First-principles data

With DFT-PBEsol, we obtain for the (101) surface plane of tetragonal tungsten digermanide (WGe₂) (I4/mmm) (15.3 Å thin film) a vacuum work function of 4.9 eV.

Calculations on rhombohedral TiAlN₂(11-20) (R-3m) (4.3 Å thin film) with DFT-r2SCAN yield a vacuum work function of 3.5 eV.

With DFT-r2SCAN, we obtain for a thin (001)-oriented layer of ScNbGe (roughly 7 angstroms thick, using the ordered phase's crystallographic axes, outermost scandium atoms replaced by arsenic) (remark: doubtful) a vacuum work function of 4.4 eV.

Calculations on rhombohedral Ba₂PtNi(11-20) (R3m) (8.6 Å thin film) with DFT (LDA) yield a vacuum work function of 1.9 eV.

With DFT-HSE06, we obtain for the (11-20) surface of Sc2SnN (R-3m) (4.9 Å film) a vacuum work function of 2.9 eV.

With DFT-HSE06, we obtain for rhombohedral AuIn₂Sn₂Sb(11-20) (R-3m) (10.7 Å thin film) a vacuum work function of 4.2 eV.

With DFT-PBEsol, we obtain for tetragonal BaAu₂(110) (I4₁/amd) (7.8 Å thin film) a vacuum work function of 2.9 eV.

Calculations on cubic MgZrIrAl(110) (F-43m) (11.3 Å thin film) with DFT (LDA) yield a vacuum work function of 3.9 eV.

Calculations on tetragonal MnCo₅Ga₂(100) (I4/mmm) (8.0 Å thin film) with HISS (remark: doubtful) yield a vacuum work function of 4.3 eV.

Calculations on the (010) surface of CaSn2Se3 (C2/m) (6.3 Å film) with DFT-PBEsol yield a vacuum work function of 4.8 eV.

Calculations on tetragonal Mg₂ScZn(100) (I4/mmm) (6.8 Å thin film) with DFT-HSE06 yield a vacuum work function of 3.7 eV.

Calculations on the (100) surface of NbCoP (Pnma) (6.1 Å film) with DFT-r2SCAN yield a vacuum work function of 4.7 eV.

Calculations on tetragonal Pt₂Ni₃(101) (I4/mmm) (10.6 Å thin film) with DFT-HSE06 yield a vacuum work function of 4.7 eV.

With HSE12, we obtain for tetragonal YNb₂Ru₃(110) (P4/mmm) (8.9 Å thin film) a vacuum work function of 4.1 eV.

With DFT (LDA), we obtain for a sheet of InBi2Se4 (R-3m) (1 layer) a vacuum work function of 5.0 eV.

With DFT-HSE06, we obtain for orthorhombic NbIr(001) (Pmma) (9.6 Å thin film) a vacuum work function of 4.4 eV.